| crystal | space group | system | theory | remark | result |
|---|---|---|---|---|---|
| ZnInGaO4 | R3m | Ti_Zn, ordered approximant, net defect charge +2 e, 1×10²⁶ defects/m³, e-ph scattering omitted | PBEsol (partly with r²SCAN force constants) + T-matrix and Boltzmann transport | the same calculation in r2SCAN missed its lab check on dopants that give free carriers; the defect's scattering is probably a little low; the real, disordered material conducts heat much less well | 300 K lattice thermal conductivity k_⊥c 22.1 W/(m K); phonon thermal conductivity parallel to the c-axis at room temperature 16.6 W/(m K) |
| β-Si3N4 | - | H_i-O_i associate, net magnetization 1 μB (q = -2), 0 μB (q = -3), metastable geometry for q = -3 | DD-r²SCAN | one charge is never the lowest (negative U); the pair isn't bound at some charges; such barriers missed their lab check, and real ones can be far lower | electron capture barrier E_b (classical, CCD, initial charge state q = -2) 0.24 eV; nonradiative electron capture barrier in the Marcus approximation, charge state -2 before capture 0.22 eV |
| amorphous HfO2 with 6.7 OH/nm² | - | reaction O-H* + HfCl4 → O-HfCl3* + HCl at a full inhibitor layer of 2,2,6,6-tetramethyl-3,5-heptanedione (enol) (bound by Hthd + OH* → C11H19O2* + H2O; 1.7 per nm²), cell footprint 1.19 nm² | rev-vdW-DF2//r²SCAN+rVV10 | not checked against measurements; a surface atom is drawn up, over an unknown barrier; an unconfirmed saddle; one patch of a glass that a learned potential made | TS energy relative to separated reactants 0.69 eV; activation barrier relative to the adsorbed state 1.04 eV; inhibitor-induced shift in transition-state energy (inhibited minus uninhibited surface, each at its best site) 2.01 eV |
| LiCa2Ge3 | Pnnm | r2SCAN-relaxed structure, c < a < b | r²SCAN+SOC | - | Sharvin conductance per unit area through the (111) plane 0.268 ×10¹⁵ S/m² |
| wz-GaN:Zn,Hf with 16.7% Zn and 16.7% Hf as percentages of all cation sites | - | (0001) film, 0% epitaxial strain, one Ga32Zn8Hf8N48 SQS supercell, single-domain state | GGA-PBEsol | not checked against measurements | stiffness matrix element C11 283 GPa; stiffness matrix element C12 130 GPa; stiffness matrix element C13 112 GPa; stiffness matrix element C33 259 GPa; stiffness matrix element C44 73 GPa |
| CoSi2 | Fm-3m | Ag on Co's site | RPBE + defect scattering theory | not checked against measurements | residual resistivity per atomic percent in the dilute limit 5.43 μΩ cm per at.% |
| amorphous In-Ga oxide (In:Ga = 1:1) | - | O atom (bonded to 3 In and 1 Ga at 1.90 to 2.29 Å), defect-free, quenched sample 1 | r²SCAN | such values missed their lab check; a learned potential made the glass; the sign means little, as η is near 1 | NQCC C_Q for ¹⁷O 0.47 MHz; asymmetry parameter η of the electric field gradient tensor 0.99 |
| YRu4Sn6 | I-42m | r2SCAN structure | LAK + Boltzmann transport with a constant relaxation time | the same calculation in r2SCAN missed its lab check on Hall coefficients for a constant mean free path | ordinary low-field Hall coefficient R_H for B ∥ a at 295 K (negative for electrons) 2.95 ×10⁻¹⁰ m³/C; ordinary weak-field Hall coefficient at 295 K with the field along the c axis (negative for electron-like carriers) 14.4 ×10⁻¹⁰ m³/C; ordinary ⟨R_H⟩ (295 K, B → 0, orientation average) 6.76 ×10⁻¹⁰ m³/C |
| gaseous MoS3 | - | name: molybdenum trisulfide | PBE0-D3(BJ)//ωB97X-D3(BJ) | not checked against measurements | ionization energy without geometry relaxation 8.81 eV; vertical electron affinity 3.18 eV; adiabatic EA 3.56 eV; vertical electron detachment energy of the anion 4.07 eV |
| tin–platinum neutral-atom pair in isolation | - | zero of energy at infinitely separated atoms, lowest electronic state obtained | scalar-relativistic ωB97M-V | not checked against measurements | potential energy of interaction with the atoms 0.9 Å apart 493.5 eV; potential energy of interaction with the atoms 1 Å apart 312.8 eV |
| amorphous Al2O3 with 7.2 OH per nm² | - | reaction Mo(MeCp)(CO)2(NO) → Mo(MeCp)(CO)(NO)* + CO (Mo(MeCp)(CO)2(NO) = dicarbonyl(methylcyclopentadienyl)(nitrosyl)molybdenum) at a full inhibitor layer of aniline (bound by aniline + OH* → C6H6N* + H2O; 4.5 per nm²), less one molecule per cell,, 1.11 nm² cell | HSE06-D3(BJ)//r²SCAN+rVV10 | not checked against measurements; one patch of a glass that a learned potential made; the slab has a lower form | reaction energy to the fully separated products, referenced to the separated reactants 1.84 eV |
| H interstitial near the o-Hf0.5Zr0.5O2(100)/a-SiO2 interface | - | 2.7 Å into the amorphous SiO2 from interface 2, bonded to 1 O at charge +1, bonded to 1 Si + 1 Zr at charge -1, Fermi level at the VBM of orthorhombic Hf0.5Zr0.5O2, against H2 molecules | HSE | one site in one model; its depth differs with its charge; not checked against measurements | E^f (q = +1) -4.42 eV; E^f (q = -1) 4.61 eV |
| gaseous B(allyl)Cl2⁺ | - | doublet, cation of: (allyl)dichloroborane | ωB97X-D3(BJ) | - | ZPE correction 2.083 eV |
| bare Ru(0001) | - | C atom (bonded to H, 2 C and Hf, and to Ru of the surface; one of 5 alike) of intact adsorbed HfCp2Me2, coverage 0.99 per nm² | r²SCAN ΔSCF on r²SCAN+rVV10 geometries | its lab check passed, but had no case like this; at best metastable, as a reacted form is lower | C 1s XPS peak position on a Fermi-referenced binding-energy scale calibrated with one measured line 284.75 eV |
| wet-etch step in which aqueous HF cleaves the Si-H bond of SiGe (modeled as the cluster SiH(GeH3)2-H) | - | 1 M etchant, 3 more waters treated explicitly, associative channel | PBE0-D3(BJ)/SMD//B3LYP-D4 | this method missed its lab check; the change with temperature is unreliable | log10 k (Eyring, per bond, k in s⁻¹, 80 °C, 1 M etchant) -0.2 |
| regular B-N bond near the interface of h-BN on monolayer WSe2 | - | 1.9 Å into the h-BN from interface 1, total charge 0, reaction: among the atoms of B-N + H2, a step that breaks H-H and forms B-H and N-H | RPBE | one path at one site in one model; a more direct path may be much lower; may include a change elsewhere in the stack; not checked against measurements | relative energy of the transition state (zero: separated neutral site and H2 gas molecule) 3.42 eV |
| bare (111) face of copper | - | reaction AlMe2(OiPr) → C5H12AlO* + H* (by C-H scission; AlMe2(OiPr) = isopropoxodimethylaluminium) at a full inhibitor layer of butanethiol (bound by BuSH → C4H9S* + ½ H2; 6.1 per nm²), at a gas pressure of 10 Pa, in a 1.48 nm² simulation cell | transition-state theory on r²SCAN+rVV10 | not checked against measurements; a surface atom is drawn up, over an unknown barrier; from a constrained structure, not a true saddle; the final products' energy is unknown; with estimated vibrations | base-10 logarithm of the per-site net rate in s⁻¹ at 150 °C, assuming no competing reactions -33.4; base-10 logarithm of the per-site net rate in s⁻¹ at 250 °C, assuming no competing reactions -27.3; base-10 logarithm of the per-site net rate in s⁻¹ at 350 °C, assuming no competing reactions -23.2 |
| polar orthorhombic (Pca21) ZrO2 with Ca on 3.12% of the cation sites and Ta on 6.25% of the cation sites | - | stress-free, one quasi-random Zr29Ta2CaO64 cell, single domain, axis 1 the long one and 3 along the polarization as counted from fluorite | r²SCAN+rVV10 | - | clamped-ion piezoelectric coefficient e33 0.65 C/m²; piezoelectric tensor component e33, internal-displacement contribution -2.27 C/m²; clamped-ion elastic modulus C33 423 GPa |
| an SnS-type monolayer of GeS | - | at -2% strain along the zigzag axis with the other axis held, in a form with the cell's two metals shifted opposite ways, on the polar form's lattice | GGA-PBEsol | not checked against measurements | total-energy difference E − E(polar) 96.47 meV per 4-atom cell |
| gaseous CHCCCH | - | - | PBE0-D3(BJ) | - | μ 0.00 D; HOMO eigenvalue -7.70 eV; computed HOMO–LUMO separation 6.77 eV; E_ZPE 99.1 kJ/mol; standard molar entropy at 298 K 247 J/(mol K) |
| amorphous SiO2 with 4.1 OH/nm² | - | HfCl4 adsorbed on a full inhibitor layer of (dimethylamino)trimethylsilane (bound by SiMe3(NMe2) + H* → SiC3H9* + C2H7N; 2.8 per nm²), less one molecule per cell,, at a gas pressure of 10 Pa, in a 1.45 nm² simulation cell | transition-state theory on ωB97M-V//r²SCAN+rVV10 | not checked against measurements; one patch of a glass that a learned potential made; the slab has a lower form; with estimated vibrations | common logarithm of the fraction of sites occupied by the intact molecule at equilibrium at 250 °C, disregarding reactions -3.1 |
| Ir self-diffusion in bulk fcc Ir | - | - | r²SCAN | this method missed its lab check | activation energy for diffusion (including any defect formation energy) 4.33 eV |
| Mo | Im-3m | free-standing 0.67 nm thick (110) film, 3 atomic layers, with 7.1 H atoms/nm² adsorbed in an ordered layer on the top face | r²SCAN | not checked against measurements | [E(slab + n H) − E(slab) − (n/2) E(H2)]/n without ZPE -0.88 eV |
| amorphous Si40C44H60 (SiC:H, [H] = 42 at.%) | - | one CO molecule, at the bottleneck of one simulation cell, centered 1.62 Å from the nearest atom of the unperturbed glass, shortest guest–host contact O···H 2.02 Å | r²SCAN+rVV10 | not checked against measurements; the glass is a bond-switching model; for the intact gas, which may also react with the glass | overall permeation barrier along the optimal minimum-energy path (MEP) through the glass, referenced to the isolated gas species 0.98 eV; overall diffusion barrier along the optimal minimum-energy path (MEP) through the glass, referenced to the lowest-energy site 1.07 eV; ΔZPE (permeation barrier) 0.05 eV |
| gas-phase reaction Al(EtCp)Cl2 → AlHCl2 + cyclo[C(CHCH3)CHCHCHCH] | - | - | optB88-vdW//PBE0-D3(BJ) | not checked against measurements | 298 K enthalpy of reaction 156.1 kJ/mol |
| a-SiO2/β-Ga2O3(-201) | - | O atom (bonded to 1 Si at 1.66 Å and 3 Ga at 2.05 to 2.21 Å; 1.3 Å into the β-Ga2O3 from the interface) in a stack | HSE | one small model of the interface | IAO-derived net atomic charge q(O) in the ground state -0.80 e |
| Langmuir–Hinshelwood step H* + TiCl4* → TiCl3* + HCl* over silicon-terminated C49-TiSi2(021) (a < c < b cell) | - | - | harmonic transition-state theory on rev-vdW-DF2 | this method missed its lab check on barriers; the surface itself rearranges; the path may rise further; only an estimate, as no saddle converged | log₁₀(k_−1/s⁻¹), reverse step, per site with θ = 1 for each reacting adsorbate, T = 300 °C 10.2 |
| an antiparallel bilayer of HfSe2 on ZrSe2 in AbC BaC stacking | - | sites lettered from the bottom, anions in capitals, strained to a common lattice | optB86b-vdW | not checked against measurements | electrostatic potential of the top vacuum region relative to the bottom one -49.4 mV; interlayer C-mode frequency (rigid-layer approximation) 12.3 1/cm; out-of-plane rigid-layer mode frequency 29.4 1/cm |
| amorphous In-Zn-O with In:Zn = 1:5 | - | O atom (bonded to 1 In and 3 Zn; 2.83 Å from the defect) at interstitial H (charge +1; as a hydroxyl; nearest metals Zn at 2.4 Å, Zn at 2.4 Å, Zn at 2.4 Å, Zn at 2.5 Å and Zn at 2.5 Å) | r²SCAN | such values missed their lab check; a learned potential made the glass; the sign means little, as η is near 1 | NQCC C_Q for ¹⁷O 2.25 MHz; asymmetry parameter η of the electric field gradient tensor 0.93 |
| RuAl | Pm-3m | free-standing 1.9 nm thick (110) film, 9 atomic layers, 300 K, current along [1-10] | PBEsol + non-self-consistent spin-orbit coupling on rescaled r²SCAN geometries | not checked against measurements; functionals differ widely on its moments | ballistic Landauer conductance per unit width at μ − E_F = -0.2 eV 22.5 G₀/nm; ballistic Landauer conductance per unit width at μ − E_F = -0.1 eV 21.5 G₀/nm; ballistic Landauer conductance per unit width at μ − E_F = +0.1 eV 19.2 G₀/nm; ballistic Landauer conductance per unit width at μ − E_F = +0.2 eV 16.7 G₀/nm |
| gaseous tetrakis(ethylmethylamido)titanium (Ti(NEtMe)4) | - | Ti atom (bonded to 4 N), isolated molecular species | r²SCAN on r²SCAN+rVV10 geometries | - | Bader atomic charge q(Ti) in the electronic ground state 2.03 e; final-state partial charge on Ti from Bader analysis, including the charge of the core hole 1.75 e |
| polar orthorhombic (Pca21) HfO2 with Ba on 3.12% of the cation sites and compensating vacancies on 1.56% of the O sites | - | (001) film at -1% biaxial strain, one quasi-random Hf31BaO63 cell | GGA-PBEsol | not checked against measurements | computed band gap (counting any defect levels) 3.97 eV |